[PBE] monoclinic HfZrTi2O8 (P2, monoclinic): E_f = -3.22 eV/atom
[revPBE] W3Ag (P2/m) (remark: doubtful: it includes the strain energy of another functional's geometry): E_f = 0.53 eV/atom
[r2SCAN] SrHfTe6, sheet (remark: doubtful: it includes the strain energy of another functional's geometry): E_f = -0.68 eV/atom
[AM05] SnV4Ge5 (I-4): E_f = 0.19 eV/atom